{"compound": "ordered AlSb0.125As0.875", "space_group": "F-43m, No. 216", "system": "Ru(Al), ordered alloy, 16e site, 3 As + 1 Sb neighbours at a mean 2.49 Å", "method": "HSE06", "d_min(Ru–As), q = +1 [Å]": 2.38, "Ru off-site displacement, q = +1 [Å]": 0.06, "d_min(Ru–As), q = 0 [Å]": 2.39, "Ru off-site displacement, q = 0 [Å]": 0.11, "d_min(Ru–As), q = -1 [Å]": 2.43, "Ru off-site displacement, q = -1 [Å]": 0.15}
{"compound": "amorphous In-Zn oxide (In:Zn = 1:1)", "system": "nearest metal to an H on metal at an O vacancy holding two H (charge 0)", "method": "r2SCAN", "remark": "such values missed their lab check, which had only other elements; a learned potential made the glass; some sites aren't minima in HSE06; some sites include a lasting rearrangement of the glass", "mean absolute ¹¹⁵In NQCC (C_Q) for 8 sites occupied by In [MHz]": 249, "minimum magnitude of the ¹¹⁵In quadrupolar coupling constant C_Q over 8 In sites [MHz]": 102, "largest ¹¹⁵In NMR quadrupolar coupling magnitude C_Q among 8 sites where the atom in question is indium [MHz]": 396, "SD (1σ) of abs(C_Q) for ¹¹⁵In over 8 In sites [MHz]": 91}